Computed values

Task: estimate the r²SCAN+rVV10 result for Cl/Al(100) with 3.1 Cl atoms nm⁻² adsorbed on the originally clean surface (1.27 nm² cell) (remark: a rebuilt layer, which a real surface needn't reach; this method missed its lab check on level shifts).
Answer: work function 5.19 eV and work function change upon surface modification 0.77 eV

Task: estimate the rev-vdW-DF2 result for a layer of adsorbed methylcyclopentadienyl on Rh(211) (1.07 nm² cell).
Answer: work function at a coverage of 0.9 per nm² 4.40 eV, average Bader charge per adsorbate at a coverage of 0.9 nm⁻² -0.12 e, work function at a coverage of 1.9 per nm² 3.94 eV, average Bader charge per adsorbate at a coverage of 1.9 nm⁻² -0.20 e, work function at a coverage of 2.8 per nm² 3.68 eV and average Bader charge per adsorbate at a coverage of 2.8 nm⁻² -0.24 e

Q: What does RPBE on rescaled r²SCAN geometries give for a free-standing 0.44 nm diameter [111] nanowire of Ir (Fm-3m) (7 atoms per repeat) (remark: this method missed its lab check on elements' work functions; counted from a Fermi level inside its gap)?
A: The work function is 4.76 eV.

Task: estimate the r²SCAN result for a free-standing [111] nanowire (d = 1.55 nm) of RhAl (rhodium aluminide) (Pm$\bar{3}$m) (74 atoms per repeat, as Al37Rh37) (remark: this method missed its lab check on elements' work functions).
Answer: work function 4.64 eV